DFT-r2SCAN run on TiN in Fm-3m, interstitial I, I takes a site of N and pushes that atom out, under 1 bar of I2, if no compound forms (remark: not checked against measurements; the small cell strains the interstitial, raising its energy) finished: base-10 logarithm of the solid solubility of iodine at 100 °C in atoms per matrix atom = -207.7, base-10 logarithm of the solid solubility of iodine at 400 °C in atoms per matrix atom = -117.2, base-10 logarithm of the solid solubility of iodine at 800 °C in atoms per matrix atom = -75.2